First-principles data

Q: What does DFT (PBEsol) give for tetragonal Ir₂InAl [P4/mmm, #123]?
A: The lowest optical phonon frequency at Γ (imaginary shown as negative) is 82.26 cm-1.

Task: estimate the hybrid DFT (HSE06) result for orthorhombic LaAuOS [Cmme, #67].
Answer: calculated band gap 1.6 eV

Q: What does DFT (r2SCAN) give for CuPbBi [F-43m]?
A: The ΔH_f is 0.1 eV atom⁻¹.

Task: estimate the r2SCAN+rVV10 result for trigonal Hf₃Sn₂SSe₉ [P3m1, #156].
Answer: directionally averaged hole effective mass (harmonic mean) 0.303 mₑ

Task: estimate the vdW-DF2 result for orthorhombic Nb₂CSi [Imm2, #44].
Answer: V/N 14 Å³ per atom

Q: What does r2SCAN+SOC give for tetragonal Nb₂Ga [I4/mmm, #139]?
A: The ΔH_f is -0.2 eV atom⁻¹.

Task: estimate the DFT (PBEsol) result for tetragonal SnC (tin carbide) [P4₂/mnm, #136] (remark: doubtful).
Answer: static ε_r 13

Q: What does DFT (PBEsol) give for orthorhombic NbVS₅ [Pnma, #62]?
A: The calculated band gap is 0.0 eV.

Task: estimate the DFT (r2SCAN) result for trigonal BaMgS₂O₈ [P3̄m1, #164].
Answer: electron effective mass 0.54 mₑ

Q: What does hybrid DFT (HSE06) give for HfTiPt2W2 [Imm2] (remark: without LO-TO splitting)?
A: The top zone-centre optical mode is 257 cm-1.

Q: What does SCAN+rVV10 give for cubic NiPd₃In₈ [Pm3̄m, #221] (remark: doubtful)?
A: The density of electronic states g(E) within roughly 0.4 eV on either side of the Fermi level is 0.339 states/eV per atom.

Task: estimate the hybrid DFT (HSE06) result for orthorhombic CuAsS₂ [Pnma, #62].
Answer: calculated smallest valence-to-conduction band gap at the same k-point 1.121 eV

Task: estimate the hybrid DFT (HSE06) result for tetragonal Ba₂HfO₄ [I4/mmm, #139] (on the lattice of Ba2GeO4).
Answer: calculated smallest valence-to-conduction band gap at the same k-point 4.932 eV

Task: estimate the DFT (LDA) result for tetragonal Pb₄SSe₂Te [P4/mmm, #123] (+1% biaxial strain in the (001) plane).
Answer: energy relative to the unstrained structure 2.655 meV/atom and average in-plane normal stress (+ tensile, − compressive) 1.507 GPa

Q: What does SCAN+rVV10 give for orthorhombic Sn₂STe [Pmn2₁, #31]?
A: The ΔH_f is -0.3 eV atom⁻¹.

Task: estimate the DFT (PBEsol) result for tetragonal Ga₂CO [I4̄2d, #122].
Answer: directionally averaged hole effective mass (harmonic mean) 0.903 mₑ, modulus of rigidity (Hill average) 75.82 GPa, polycrystalline Young's modulus (Hill) 194.9 GPa, C11 196.4 GPa and C12 130.6 GPa

Q: What does PET-OMAD-S (machine-learned potential) give for cubic IrGa₂ [Fm3̄m, #225]?
A: The ΔH_f is -0.3 eV atom⁻¹.

Task: estimate the DFT (r2SCAN) result for rutile tin dioxide [P4₂/mnm, #136] (+1.5% biaxial strain in the (100) plane).
Answer: energy relative to the unstrained structure 4.828 meV/atom and average in-plane normal stress (+ tensile, − compressive) 4.245 GPa

Q: What does hybrid DFT (HSE06) give for tetragonal RbCu₄S₃ [P4/mmm, #123]?
A: The calculated band gap is 0.0 eV.

Q: What does HSE03+SOC give for monoclinic Ta₂VCN₂ [Pm, #6]?
A: The calculated band gap is 0.0 eV.

Task: estimate the r2SCAN+rVV10 result for GaAlNP [R3m] (remark: doubtful: it includes the strain energy of another functional's geometry).
Answer: ΔH_f -0.5 eV atom⁻¹

Q: What does DFT (r2SCAN) give for tetragonal PtCo₂Pd [P4mm, #99] (on the lattice of FeCo2Pd) (remark: doubtful: it relaxed to a cell whose proportions differ from the given one's by over 8%)?
A: The calculated band gap is 0.0 eV.

Q: What does MACE-MPA-0 (machine-learned potential) give for monoclinic Cd₃BiClI₂ [Pm, #6] (remark: doubtful: it relaxed to a cell whose proportions differ from the given one's by over 8%)?
A: The bulk modulus is 13 GPa.

Task: estimate the PET-MAD-S 1.6 (machine-learned potential) result for tetragonal MgVGe [P4/nmm, #129].
Answer: V/N 17 Å³ per atom